With DFT (r2SCAN), we obtain for Y6C4Te (Cmcm, orthorhombic) a plasma frequency of 1.47 eV, a rms Fermi velocity of 2.70 ×10⁵ m/s, a resistivity times mean free path of 66.2 ×10⁻¹⁶ Ω m², a lowest plasma frequency of 0.85 eV, a highest plasma frequency of 2.07 eV and a resistivity times mean free path along best axis of 36.7 ×10⁻¹⁶ Ω m².
With DFT (r2SCAN), we obtain for LaNaSiO4 (Pnma, orthorhombic) a mean Bader basin volume (Na) of 9.1 Å³, a mean Bader basin volume (La) of 17.7 Å³, a mean Bader basin volume (Si) of 2.8 Å³ and a mean Bader basin volume (O) of 15.9 Å³.
With DFT (r2SCAN), we obtain for ordered AgGa0.5Al0.5 (R3m, rhombohedral) an interband ε2 (0.5 eV) of 73, an interband ε2 (0.75 eV) of 61, an interband ε2 (1 eV) of 45, an interband ε2 (1.25 eV) of 35, an interband ε2 (1.5 eV) of 24 and an interband ε2 (2 eV) of 23.
With DFT (r2SCAN), we obtain for InPtBa (C2/m, monoclinic) an electrons per atom (filled shells, In 5p) of 2.4 and a band centre from the Fermi level (filled shells, In 5p) of -2.06 eV.
Calculations on Ga4Eu (I4/mmm, tetragonal) with DFT (r2SCAN) yield a states at the Fermi level per eV per atom of its element (Eu 5d) of 0.17, a states at the Fermi level per eV per atom of its element (Eu 4f) of 0.34, a states at the Fermi level per eV per atom of its element (Ga 4s) of 0.042 and a states at the Fermi level per eV per atom of its element (Ga 4p) of 0.16.
Calculations on yttrium oxytungstate (Y2WO6) (P4_2/mnm, tetragonal) with DFT (r2SCAN) yield an electron density of states mass of 2.5 m_e, an effective density of conduction states at 300 K of 9.9e+19 per cm³, a distance to the next conduction band of 0.19 eV, a hole mass of 2.5 m_e, a hole density of states mass of 2.5 m_e and an effective density of valence states at 300 K of 9.7e+19 per cm³.
With DFT (r2SCAN), we obtain for BiTlRb2F6 (P2_1/c, monoclinic) a formation energy of -2.60 eV per atom.
With hybrid DFT (HSE06), we obtain for 1T-silicon ditelluride (P-3m1, trigonal) a computed band gap with spin-orbit coupling of 0.00 eV.
Calculations on K4U3O16As2 (P2_1/c, monoclinic) with DFT (r2SCAN) yield an electrons per atom (filled shells, As 4s) of 0.5, a band centre from the valence band top (filled shells, As 4s) of -8.07 eV, an electrons per atom (filled shells, As 4p) of 1.2, a band centre from the valence band top (filled shells, As 4p) of -4.51 eV, an electrons per atom (filled shells, O 2p) of 4.7 and a band centre from the valence band top (filled shells, O 2p) of -2.21 eV.
Calculations on Bi5Sn2In4 (C2/m, monoclinic) with r2SCAN+rVV10 yield an electrons per atom (filled shells, In 5s) of 1.4, a band centre from the Fermi level (filled shells, In 5s) of -4.85 eV, an electrons per atom (filled shells, In 5p) of 1.7, an electrons per atom (filled shells, Sn 5s) of 1.5, a band centre from the Fermi level (filled shells, Sn 5s) of -6.88 eV and an electrons per atom (filled shells, Sn 5p) of 2.4.
With DFT (r2SCAN), we obtain for MoV6Ge (Cmmm, orthorhombic) an absorption of a small sphere in water (400 to 700 nm) of 9.3 μm²/μm³ and an absorption of a small sphere in water (700 to 1350 nm) of 3.9 μm²/μm³.
With DFT (r2SCAN), we obtain for FeSbAs (P2_1/c, monoclinic) an electrons per atom (filled shells, Fe 3d) of 6.9, a band centre from the Fermi level (filled shells, Fe 3d) of -2.05 eV, an electrons per atom (filled shells, Sb 5s) of 1.7, a band centre from the Fermi level (filled shells, Sb 5s) of -9.25 eV, an electrons per atom (filled shells, Sb 5p) of 3.2 and a band centre from the Fermi level (filled shells, Sb 5p) of -3.24 eV.